hybrid DFT (HSE06) gives ScZrAu6 in P4/mmm a calculated E_gap of 0.00 eV.
DFT (LDA) predicts that MoRuIrO6 in P3m1 ((0001) biaxial strain, ε = +1%) has a calculated E_gap of 0.00 eV.